scheelite-type strontium chromate | DFT (r2SCAN) | frequency of the strongest IR mode 904 1/cm | integrated molar absorption coefficient of the strongest IR band 1909 km/mol | ΣI_IR 3501 km/mol | highest LO frequency of the IR-active modes 993 1/cm